1. orthorhombic BaCaSnAs2 [Cmc21]: BLYP calculated band gap 0.53 eV
2. coesite (silicon dioxide): DD-RSH-CAM calculated band gap 10.44 eV [observed: SiO2 (amorphous): band gap = 8.8 eV (photoconductivity threshold taken as the gap)]
3. C10H12Cl2AgN4O2 [P-1], at 6 GPa: r2SCAN+D3(BJ) calculated band gap 0.00 eV
4. rhombohedral ordered PbMgS1.5Se0.5 [R3m]: evGW@r2SCAN calculated band gap 1.50 eV